DFT results

When Sc2Y5La2 in No. 2 is calculated with r2SCAN meta-GGA, the stiffness coefficient c44 is 22.4 GPa, the stiffness coefficient c55 is 25.8 GPa, the stiffness coefficient c66 is 17.5 GPa, the stiffness coefficient c14 is -2.7 GPa, the stiffness coefficient c15 is 0.4 GPa and the stiffness coefficient c16 is 9.9 GPa.

We ran r2SCAN meta-GGA on ZnPt2Pd in No. 65 and found that its stiffness coefficient c44 is 98.6 GPa, its stiffness coefficient c55 is 59.6 GPa and its stiffness coefficient c66 is 89.9 GPa.

When Mo2P in P21/m is calculated with r2SCAN meta-GGA, the stiffness coefficient c46 is 1.2 GPa.

We ran r²SCAN+rVV10 on Bi2In3Ba in No. 12 and found that its stiffness coefficient c46 is 3.7 GPa.

When CdSbI in No. 11 is calculated with r²SCAN+rVV10, the stiffness coefficient c46 is 0.8 GPa.

When Rh5Mg2B4 in No. 69 is calculated with r2SCAN meta-GGA, the stiffness coefficient c44 is 63.8 GPa, the stiffness coefficient c55 is 63.1 GPa and the stiffness coefficient c66 is 58.8 GPa.

When Au2BaGeSeS3 in No. 1 is calculated with r²SCAN+rVV10, the stiffness coefficient c44 is 9.0 GPa, the stiffness coefficient c55 is 15.6 GPa, the stiffness coefficient c66 is 15.0 GPa, the stiffness coefficient c14 is 6.8 GPa, the stiffness coefficient c15 is -0.2 GPa and the stiffness coefficient c16 is 1.1 GPa.

When CoFeSi2 in No. 4 is calculated with r2SCAN meta-GGA, the stiffness coefficient c46 is -0.8 GPa.

When V2FeO6 in No. 12 is calculated with r²SCAN+U, the stiffness coefficient c46 is -2.8 GPa.

When ErMo6Se8 in R-3 is calculated with r2SCAN meta-GGA, the stiffness coefficient c11 is 111 GPa, the stiffness coefficient c12 is 49.2 GPa, the stiffness coefficient c13 is 59.2 GPa, the stiffness coefficient c33 is 212 GPa, the stiffness coefficient c44 is 47.4 GPa and the stiffness coefficient c14 is 14.0 GPa.

When Ga4Cu2Zr3 in No. 12 is calculated with r2SCAN meta-GGA, the stiffness coefficient c44 is 86.6 GPa, the stiffness coefficient c55 is 46.9 GPa, the stiffness coefficient c66 is 98.4 GPa, the stiffness coefficient c15 is -16.1 GPa, the stiffness coefficient c25 is 15.6 GPa and the stiffness coefficient c35 is -30.9 GPa.

We ran r²SCAN+U on CoNa4O3 in No. 9 and found that its stiffness coefficient c11 is 75.2 GPa, its stiffness coefficient c12 is 42.2 GPa, its stiffness coefficient c13 is 35.3 GPa, its stiffness coefficient c22 is 96.6 GPa, its stiffness coefficient c23 is 33.6 GPa and its stiffness coefficient c33 is 76.1 GPa.

We ran r²SCAN+rVV10 on Nd2Te3 in No. 62 and found that its stiffness coefficient c11 is 103 GPa, its stiffness coefficient c12 is 36.4 GPa, its stiffness coefficient c13 is 39.9 GPa, its stiffness coefficient c22 is 93.6 GPa, its stiffness coefficient c23 is 37.8 GPa and its stiffness coefficient c33 is 74.7 GPa.

When Au4Sc3 in No. 139 is calculated with r2SCAN meta-GGA, the stiffness coefficient c11 is 142 GPa, the stiffness coefficient c12 is 96.7 GPa, the stiffness coefficient c13 is 80.5 GPa, the stiffness coefficient c33 is 185 GPa, the stiffness coefficient c44 is 50.3 GPa and the stiffness coefficient c66 is 82.9 GPa.

When SnCu5 in No. 5 is calculated with r2SCAN meta-GGA, the stiffness coefficient c44 is 45.1 GPa, the stiffness coefficient c55 is 49.4 GPa, the stiffness coefficient c66 is 22.1 GPa, the stiffness coefficient c15 is 2.6 GPa, the stiffness coefficient c25 is -2.2 GPa and the stiffness coefficient c35 is 0.7 GPa.

We ran r²SCAN+rVV10 on C9H12O3S in No. 4 and found that its stiffness coefficient c44 is 7.4 GPa, its stiffness coefficient c55 is 10.6 GPa, its stiffness coefficient c66 is 10.3 GPa, its stiffness coefficient c15 is 4.8 GPa, its stiffness coefficient c25 is -2.3 GPa and its stiffness coefficient c35 is 1.3 GPa.

We ran r2SCAN meta-GGA on Zn2Ir4Ba3 in No. 12 and found that its stiffness coefficient c11 is 111 GPa, its stiffness coefficient c12 is 35.9 GPa, its stiffness coefficient c13 is 52.5 GPa, its stiffness coefficient c22 is 163 GPa, its stiffness coefficient c23 is 70.2 GPa and its stiffness coefficient c33 is 141 GPa.

We ran r2SCAN meta-GGA on PbZn5La2 in No. 63 and found that its stiffness coefficient c44 is 31.6 GPa, its stiffness coefficient c55 is 53.2 GPa and its stiffness coefficient c66 is 34.1 GPa.

When SrIn2SnO6 in R-3 is calculated with r2SCAN meta-GGA, the stiffness coefficient c15 is 8.0 GPa.

When NbInS2 in No. 194 is calculated with r2SCAN meta-GGA, the stiffness coefficient c11 is 136 GPa, the stiffness coefficient c12 is 48.8 GPa, the stiffness coefficient c13 is 6.0 GPa, the stiffness coefficient c33 is 117 GPa and the stiffness coefficient c44 is 11.4 GPa.

When AuHf2ScN in No. 123 is calculated with r2SCAN meta-GGA, the stiffness coefficient c11 is 361 GPa, the stiffness coefficient c12 is 92.1 GPa, the stiffness coefficient c13 is 80.1 GPa, the stiffness coefficient c33 is 307 GPa, the stiffness coefficient c44 is 98.3 GPa and the stiffness coefficient c66 is 92.2 GPa.

When Fe2MgB6 in No. 71 is calculated with r2SCAN meta-GGA, the stiffness coefficient c44 is 185 GPa, the stiffness coefficient c55 is 157 GPa and the stiffness coefficient c66 is 138 GPa.

When Bi2Sr3 in No. 148 is calculated with r²SCAN+rVV10, the stiffness coefficient c11 is 59.6 GPa, the stiffness coefficient c12 is 24.1 GPa, the stiffness coefficient c13 is 15.5 GPa, the stiffness coefficient c33 is 45.8 GPa, the stiffness coefficient c44 is 18.5 GPa and the stiffness coefficient c14 is 0.8 GPa.

We ran r²SCAN+rVV10 on Ag2SrSiTe4 in No. 23 and found that its stiffness coefficient c44 is 13.9 GPa, its stiffness coefficient c55 is 15.7 GPa and its stiffness coefficient c66 is 16.4 GPa.

When C16H16N4O4 in No. 2 is calculated with r²SCAN+rVV10, the stiffness coefficient c45 is 13.3 GPa, the stiffness coefficient c46 is 17.0 GPa and the stiffness coefficient c56 is 26.9 GPa.

When GaCuPdNi in No. 119 is calculated with r2SCAN meta-GGA, the stiffness coefficient c11 is 237 GPa, the stiffness coefficient c12 is 143 GPa, the stiffness coefficient c13 is 162 GPa, the stiffness coefficient c33 is 218 GPa, the stiffness coefficient c44 is 89.0 GPa and the stiffness coefficient c66 is 79.3 GPa.

When Ag5SF4 in I4/m is calculated with r2SCAN meta-GGA, the stiffness coefficient c11 is 106 GPa, the stiffness coefficient c12 is 60.9 GPa, the stiffness coefficient c13 is 59.6 GPa, the stiffness coefficient c33 is 110 GPa, the stiffness coefficient c44 is 2.6 GPa and the stiffness coefficient c66 is 3.8 GPa.

When Tm5S7 in No. 12 is calculated with r2SCAN meta-GGA, the stiffness coefficient c44 is 28.6 GPa, the stiffness coefficient c55 is 45.2 GPa, the stiffness coefficient c66 is 64.2 GPa, the stiffness coefficient c15 is -6.9 GPa, the stiffness coefficient c25 is -2.2 GPa and the stiffness coefficient c35 is 1.6 GPa.

We ran r²SCAN+U+rVV10 on VRb2Br6 in No. 71 and found that its stiffness coefficient c44 is 12.4 GPa, its stiffness coefficient c55 is 11.4 GPa and its stiffness coefficient c66 is 2.2 GPa.

We ran r2SCAN meta-GGA on IrRhNi2Co in No. 11 and found that its stiffness coefficient c44 is 151 GPa, its stiffness coefficient c55 is 117 GPa, its stiffness coefficient c66 is 160 GPa, its stiffness coefficient c15 is -53.6 GPa, its stiffness coefficient c25 is 17.5 GPa and its stiffness coefficient c35 is 36.2 GPa.

When Zn2CuPt3Mg3 in No. 189 is calculated with r2SCAN meta-GGA, the stiffness coefficient c11 is 218 GPa, the stiffness coefficient c12 is 115 GPa, the stiffness coefficient c13 is 72.1 GPa, the stiffness coefficient c33 is 272 GPa and the stiffness coefficient c44 is 42.3 GPa.

We ran r2SCAN meta-GGA on Zr3CoCu2 in Cmmm and found that its stiffness coefficient c11 is 198 GPa, its stiffness coefficient c12 is 83.8 GPa, its stiffness coefficient c13 is 96.2 GPa, its stiffness coefficient c22 is 195 GPa, its stiffness coefficient c23 is 97.2 GPa and its stiffness coefficient c33 is 176 GPa.